Calculated properties

Within PBEsol+D3, a sheet of CdCl2 [R-3m] (3 layers) is found to have an electron affinity of 3.91 eV.
The (10-10) facet of greenockite (CdS) (t_film = 7.2 Å) was studied in PBEsol, where its ionization potential (IP) equals 5.92 eV. As measured, CdS (P63mc) has an ionisation energy of 7.21 eV.
Within PBE, the (010) surface of LiAg3Pd2H4 [Amm2] (4.6 Å film) is found to have a surface energy γ of 0.51 J m⁻².
Within PET-MAD-S 1.6 (machine-learned potential), Nb(Mo)× (next to 3 S and 3 Se) in NbMo₃S₄Se₄ [Pm] (24-atom supercell, referenced to the pure elements) (remark: doubtful: it includes the strain energy of another functional's geometry) is found to have a defect formation energy of -0.44 eV.
Within PBE, the (100) facet of α-Pt₂Si (t_film = 7.9 Å) is found to have a near-Fermi-level density of states (DOS, window half-width ≈ 0.2 eV) of 0.540 states/eV per atom.
A 2D sheet of 2H-WTe₂ [P6₃/mmc] (N = 3 layers) was studied in HSEsol, where its ionization potential (IP) equals 5.05 eV.
The (110) surface of Heusler Ni2MnSn [Fm-3m] (4.2 Å film) was studied in PBEsol, where its average nearest-neighbor distance equals 2.478 Å, its separation of the film's two opposite outermost atomic planes equals 2.614 Å and its smallest interatomic separation equals 2.436 Å.
Within MACE-MPA-0+D3(BJ) (machine-learned potential), Al₅InN₆ [P31m] is found to have an average volume per atom of 11.2 Å3/atom.
gamma-SnF₂ [P4₁2₁2] was studied in HSE06, where its calculated electronic band gap equals 4.15 eV.
Within revPBE, the (100) facet of Fe₄Ni [C2/m] (t_film = 11.5 Å) (remark: doubtful: it includes the strain energy of another functional's geometry) is found to have a surface energy γ of 2.66 J m⁻².
Within LDA, the (110) surface of Heusler Co2MnSi [Fm-3m] (3.9 Å film) is found to have a near-Fermi-level density of states (DOS, window half-width ≈ 0.2 eV) of 0.902 states/eV per atom, a spin polarisation in the vicinity of the Fermi level of 0.64 % and a maximum local spin moment of 3.671 Bohr magnetons.
1T-HfSe₂ [P-3m1] was studied in PET-OMAD-S+D3(BJ) (machine-learned potential), where its average volume per atom equals 22.5 Å3/atom.